When rhombohedral CaBaNa2Br6 (space group #146) is calculated with r²SCAN+rVV10 shifted to the HSE06 gap, the real part of the refractive index at 589 nm with the electric field perpendicular to c is 1.76 and the refractive index n in the crystallographic c direction at λ = 589 nm is 1.75.
When tetragonal Zr2Ba3Se7 (space group #139) is calculated with r²SCAN+rVV10 shifted to the HSE06 gap, the real part of the refractive index at 589 nm with the electric field perpendicular to c is 3.46 and the refractive index n in the crystallographic c direction at λ = 589 nm is 3.59.
When rhombohedral HgMgI2 (space group #166) is calculated with r²SCAN+rVV10 shifted to the HSE06 gap, the real part of the refractive index at 589 nm with the electric field perpendicular to c is 2.15 and the refractive index n in the crystallographic c direction at λ = 589 nm is 2.09.
We ran r²SCAN shifted to the HSE06 gap on Na2LiBe2F7 (space group P-421m) and found that its real part of the refractive index at 589 nm with the electric field perpendicular to c is 1.33 and its refractive index n in the crystallographic c direction at λ = 589 nm is 1.32.